First-principles data

- HgGa2S4 (Fmm2): r2SCAN density 4.904 g/cm³, avg. NN distance rNN 2.335 Å; vs experiment: HgGa2S4 (defect chalcopyrite, I-4): density 5 g/cm³
- monoclinic Pb10S9Se (C2/m), under uniaxial strain of +4.5% in the [001] direction: PET-OMAD-S (machine-learned potential) average volume per atom 26 Å^3/atom
- orthorhombic tantalum(V) oxide (Cmmm), +1% equibiaxial strain in (001): PBEsol reciprocal of the direction-averaged inverse hole effective mass 2.195 mₑ, mean in-plane stress σ∥ (positive = tensile) 5.627 GPa
- trigonal MgCdS2 (P3m1), under uniaxial strain of +4.5% in the [11-20] direction: BLYP elastic strain energy 8.236 meV per atom, tension-positive uniaxial stress 2.256 GPa